First-principles data

With LAK, we obtain for Sn4PbGe3 (Pm) (+1.5% shear strain between [010] and [001]) an electronic DOS in a window of about ±0.2 eV centered on the Fermi energy of 0.049 states/eV per atom.
With r²SCAN, we obtain for HfMoN2 (P-6m2) an electronic DOS in a window of about ±0.2 eV centered on the Fermi energy of 0.233 states/eV per atom and a Fermi velocity averaged over the Fermi surface of 2.355 10⁵ m/s.
With GGA-PBE, we obtain for Ca2BiTaO6 (P4/mmm) an electronic DOS in a window of about ±0.2 eV centered on the Fermi energy of 0.098 states/eV per atom.
With r²SCAN, we obtain for Mn2Ir3Pt3B2 (P4mm) an electronic DOS in a window of about ±0.2 eV centered on the Fermi energy of 0.380 states/eV per atom, an electron spin polarization in an energy window around E_F of 10.29 % and a largest single-site spin moment (m_max) of 4.437 Bohr magnetons.
Calculations on VZn2Al (P4/mmm) ((100) plane strained biaxially by -3%) with r²SCAN yield an electronic DOS in a window of about ±0.2 eV centered on the Fermi energy of 0.298 states/eV per atom and a Fermi velocity averaged over the Fermi surface of 4.934 10⁵ m/s.
Calculations on Au2In5 (I4/mmm) (at p = 8 GPa) with GGA-PBE yield an electronic DOS in a window of about ±0.2 eV centered on the Fermi energy of 0.421 states/eV per atom.
Calculations on PdSn4 (Ccce) (in the AuSn4 lattice) with PW91 yield an electronic DOS in a window of about ±0.2 eV centered on the Fermi energy of 0.408 states/eV per atom.
With RPBE, we obtain for Sr2ZnBi2 (Ibam) an electronic DOS in a window of about ±0.2 eV centered on the Fermi energy of 0.075 states/eV per atom.
Calculations on CoSnH3 (Cmcm) (uniaxially strained by +3% along [001]) with r²SCAN+rVV10 yield an electronic DOS in a window of about ±0.2 eV centered on the Fermi energy of 0.372 states/eV per atom.
Calculations on Ir2GeSi (P21) with GGA-PBE (remark: doubtful) yield an electronic DOS in a window of about ±0.2 eV centered on the Fermi energy of 0.117 states/eV per atom.
Calculations on HfTiVN3 (I4mm) ((001) plane strained biaxially by +2.4%) with GGA-PBEsol yield an electronic DOS in a window of about ±0.2 eV centered on the Fermi energy of 0.588 states/eV per atom, a strain energy of 23.17 meV/atom and a half-trace of the in-plane stress tensor (compression negative) of 14.83 GPa.
Calculations on LiHgB2C2 (P-3m1) (at p = 6 GPa) with PBE+D4 yield an electronic DOS in a window of about ±0.2 eV centered on the Fermi energy of 0.239 states/eV per atom.
With GGA-PBEsol, we obtain for MnFePtNi (P4mm) (under biaxial strain of -2.4% in the (110) plane, other dimensions fixed) an electronic DOS in a window of about ±0.2 eV centered on the Fermi energy of 0.891 states/eV per atom, a Fermi velocity averaged over the Fermi surface of 3.092 10⁵ m/s, an electron spin polarization in an energy window around E_F of -21.47 %, a largest single-site spin moment (m_max) of 3.284 Bohr magnetons and a half-trace of the in-plane stress tensor (compression negative) of -11.97 GPa.
With GGA-PBEsol, we obtain for SrNbO3 (Pm-3m) (in the SrTiO3 lattice) an electronic DOS in a window of about ±0.2 eV centered on the Fermi energy of 0.206 states/eV per atom.
With PBE+D3(BJ), we obtain for WPtS4 (C2/m) an electronic DOS in a window of about ±0.2 eV centered on the Fermi energy of 0.466 states/eV per atom.
With DFT-LDA, we obtain for TaNbSe5 (I4mm) an electronic DOS in a window of about ±0.2 eV centered on the Fermi energy of 0.506 states/eV per atom.